First-principles data

* bare Ru(0001) versus amorphous Si3N4 with 4.3 F and 4.3 NH per nm², initial uptake of bis(cyclopentadienyl)ruthenium with no inhibitor, precursor at 10 Pa: transition-state theory on r2SCAN+rVV10 (no better than guessing on published processes) (remark: this method missed its lab check on sticking probabilities; first steps on ideal surfaces, not a film's selectivity; one patch of a glass that a learned potential made; the limits are for a further step that takes 1 s or no time; the slab has a lower form; this approach missed its lab check on selectivity; uptake on Ru(0001) may be too high; uptake on fluorinated Si3N4 may be too high) lower limit of the log₁₀ uptake-rate ratio, Ru(0001) to fluorinated Si3N4, at 150 °C 25.1, upper limit of the uptake-rate contrast in decades, Ru(0001) over fluorinated Si3N4, at 150 °C 27.8